First-principles data

r2SCAN-D4//PBE0-D3(BJ) gives the gas-phase reaction CH2Br2 → CH2Br + Br a bond dissociation enthalpy at 298 K of 256.3 kJ/mol.

CCSD(T)//ωB97X-D3(BJ) predicts that the gas-phase dissociation AlCl(NEtMe) → Al(NEtMe) + Cl (remark: not checked against measurements) has a bond dissociation energy at 0 K of 3.29 eV.

vdW-DF2 predicts that NO adsorbed on the clean W(110) surface (coverage 0.88 per nm², reacted: split into N (on W) and O (on W), 1 N-O bond opened) (remark: the same calculation in r2SCAN+rVV10 missed its lab check; other products may be lower) has a reactive adsorption energy from the gas (negative if exothermic) of -6.74 eV.

PBE0-D3(BJ)//ωB97X-D3(BJ) predicts that ion-pair production in the gas phase (e + GeH₂(OH)₂ → GeH₂(OH)⁺ + OH⁻ + e) (remark: not checked against measurements) has a thermochemical threshold energy at 0 K of 10.27 eV.